| Formula | Symmetry | Theory | Lowest optical phonon at the zone centre (negative if imaginary) [cm⁻¹] |
|---|---|---|---|
| CoPtNiSi3 (cobalt platinum nickel silicide) | #160 | PET-OMat-S (machine-learned potential) | 90.78 |